With TASK, we obtain for AsSe in P21/c a calculated band gap of 1.31 eV. In experiments on AsSe (amorphous), the optical gap is 2.0 eV (approximate).
With r2SCAN+rVV10, we obtain for Na2MgIn3Te6 in R-3m a calculated band gap of 0.00 eV.
With DFT-HSE06, we obtain for La3IrO7 in Cmcm a calculated band gap of 1.38 eV.
With DFT-HSE06, we obtain for Be2B2O5 in Imm2 a calculated band gap of 7.70 eV.
With DFT-HSE06, we obtain for Ca2ZnSiTe in P63/mmc a calculated band gap of 0.27 eV.
With DFT-HSE06, we obtain for Li2AuAlSb2 in I-42d a calculated band gap of 0.71 eV.
Calculations on AlBO3 in P21/c with r2SCANh yield a calculated band gap of 8.25 eV.
With DFT-HSE06, we obtain for K6NaCaSc(CN2)6 in P2/m a calculated band gap of 4.56 eV.
With r2SCANh, we obtain for NdNbO4 in P2/c (remark: 4f levels left out) a calculated band gap of 4.75 eV.
With DD-r2SCANH with spin-orbit coupling, we obtain for InSiSe3 in P-31m a calculated band gap of 1.89 eV.
Calculations on YBO3 in R-3c with DD-RSH-CAM with spin-orbit coupling yield a calculated band gap of 8.99 eV.
Calculations on GaZr2NbO8 in I-42m with DFT-HSE06 yield a calculated band gap of 4.40 eV.
With DFT-HSE06, we obtain for 2H-MoSe2 a calculated band gap of 1.38 eV. Measurements on MoSe2 (P63/mmc) find a band gap of 1.1 eV (layer-type).
Calculations on CoSbTe in P2/m with DFT-r2SCAN yield a calculated band gap of 0.00 eV.
With DFT-r2SCAN, we obtain for Ba4YBi2TaO12 in R3 a calculated band gap of 1.84 eV.
With r2SCAN+rVV10, we obtain for cubic BSb a calculated band gap of 0.82 eV.